DFT results

Ti3MoC2N2 (Cmmm); DFT-HSE06; DOS within ~0.2 eV of E<sub>F</sub> 0.250 states/eV per atom
AgIn2 (Fm-3m); DFT-HSE06; DOS within ~0.2 eV of E<sub>F</sub> 0.321 states/eV per atom; mean magnitude of the group velocity on the Fermi surface 14.59 10⁵ m/s
intermetallic MgRu<sub>2</sub>Al<sub>3</sub> (P4/mmm); OFR2; DOS within ~0.2 eV of E<sub>F</sub> 0.231 states/eV per atom
strontium gold antimonide (Sr<sub>2</sub>AuSb) (P4/mmm); DFT-PBEsol; DOS within ~0.2 eV of E<sub>F</sub> 0.300 states/eV per atom; mean magnitude of the group velocity on the Fermi surface 6.510 10⁵ m/s; polycrystalline shear modulus in the Voigt-Reuss-Hill approximation 22.57 GPa; modulus of elasticity (Hill average) 57.46 GPa; relative total energy (Fm-3m phase taken as zero) 76.57 meV/atom; Poisson's ratio ν<sub>H</sub> in the Hill approximation 0.273